Simulation summary

| Compound | Space group | Theory | Energy of formation [eV/atom] |
|---|---|---|---|
| TaMoN | P4/nmm | LDA | -1.06 |